chalcopyrite CdSiSb2, (110) face, 4.5 Å thick film | DFT (PBEsol) | ionization energy: 5.02 eV
CsICl6 in R-3m, (11-20) face, 15.0 Å thick film | mBEEF | ionization energy: 7.79 eV